Calculated properties

Mg2HfFe9 (R-3m); r2SCAN meta-GGA; bulk resistivity times mean free path along the axis where the product is largest 16.8 ×10⁻¹⁶ Ω m²; spin polarisation of the current 64 %
Ag3Au6Ge (P21/m); r2SCAN meta-GGA; per-atom electron population of the occupied Ag(4d) states 9.9; occupied Ag 4d band centre relative to EF -4.60 eV; per-atom electron population of the occupied Au(5d) states 9.8; occupied Au 5d band centre relative to EF -4.36 eV; per-atom electron population of the occupied Ge(4s) states 1.8; occupied Ge 4s band centre relative to EF -8.00 eV
TlAuCl4 (C2/c); GW (G0W0@r2SCAN); computed smallest direct band-gap energy Eg,dir 3.47 eV; QP renormalization factor Z_VBM 0.78; Z factor at the conduction band edge 0.77; computed Eg (with SOC) 3.48 eV; computed minimum direct band gap with spin-orbit coupling 3.48 eV
MgAgZn (P-6m2); r2SCAN meta-GGA; ε″ (interband, 3 eV) 8.9; ε″ (interband, 5 eV) 1.8
K5Tl3O (Cmcm); r2SCAN meta-GGA; electron effective mass 0.57 m0
BaLaAu3 (Cmcm); r2SCAN meta-GGA; mean Bader basin volume V_Bader of Ba 26.4 Å3; mean Bader basin volume V_Bader of La 23.6 Å3; mean Bader basin volume V_Bader of Au 30.6 Å3
ordered K1.5Na0.5CuP (Pm); r2SCAN meta-GGA; mean Bader charge on potassium atoms 0.74 e; mean Bader charge on sodium atoms 0.81 e; mean Bader charge on copper atoms -0.11 e; mean Bader charge on phosphorus atoms -1.40 e
Pt3Au (R-3m); r2SCAN meta-GGA; ε″ (interband, 0.5 eV) 125; ε″ (interband, 0.75 eV) 72; ε″ (interband, 1 eV) 43; ε″ (interband, 1.25 eV) 31; ε″ (interband, 1.5 eV) 26; ε″ (interband, 2 eV) 20
Ge7Si9 (P1); r2SCAN shifted to the HSE06 gap; static refractive index n(0) 3.50; optical dielectric constant 12.3; optical constant n at 589 nm 4.13; Δn (long-wavelength limit) 0.009; birefringence at 589 nm 0.020; photon energy at which the direct absorption coefficient reaches 1 μm⁻¹ 2.25 eV
CrTaO5 (Pnma); r2SCAN+U; Cr 3d partial density of states at the Fermi level per eV per Cr atom 0.49; Ta 5d partial density of states at the Fermi level per eV per Ta atom 0.061; O 2p partial density of states at the Fermi level per eV per O atom 0.10
Sc2Ni3RhSi4 (P-4m2); r2SCAN meta-GGA; enthalpy of formation -0.88 eV per atom
C14H10ClNO3S (P-1); r2SCAN+rVV10; S quadrupolar coupling magnitude 10.1 MHz; highest NQR transition frequency for S 5.05 MHz; electric field gradient Vzz at Cl 34.5 ×10²¹ V/m²; asymmetry parameter η of the Cl EFG tensor 0.09; Cl quadrupolar coupling magnitude 68.1 MHz; highest NQR transition frequency for Cl 34.1 MHz
Zr3MoAl8 (R3m); r2SCAN meta-GGA; Zr 4d partial density of states at the Fermi level per eV per Zr atom 0.71; Mo 4d partial density of states at the Fermi level per eV per Mo atom 0.97; Al 3p partial density of states at the Fermi level per eV per Al atom 0.10
Zr3Zn2O (P4132); r2SCAN meta-GGA; Zn quadrupolar coupling magnitude 11.6 MHz; highest NQR transition frequency for Zn 3.49 MHz; electric field gradient Vzz at O 0.87 ×10²¹ V/m²; asymmetry parameter η of the O EFG tensor 0.00; O quadrupolar coupling magnitude 0.539 MHz; highest NQR transition frequency for O 0.162 MHz
CoP2O7 (P21/c); r2SCAN+U; energy separation between the spin-up and spin-down valence band maxima 0.13 eV; fully spin-polarised energy range at the bottom of the conduction band 0.08 eV
Zr3Ni2Si4 (C2/m); r2SCAN meta-GGA; electric field gradient Vzz at Ni 2.15 ×10²¹ V/m²; asymmetry parameter η of the Ni EFG tensor 0.44; Ni quadrupolar coupling magnitude 8.41 MHz; highest NQR transition frequency for Ni 4.34 MHz